Crystal; Space group; System; Functional; Remark; Result
rhombohedral magnesium aluminum oxide (Mg₃Al₂O₆); R3m; (0001) plane strained biaxially by +1.6%, remaining dimensions unchanged; PBEsol; -; "mean nearest-neighbor separation 1.939 angstrom; shortest O nearest-neighbour distance 1.847 angstrom; longest O bond length in the first coordination shell 2.061 angstrom"
W2S3Se; -; sheet; PBEsol; doubtful; ionization energy 5.35 eV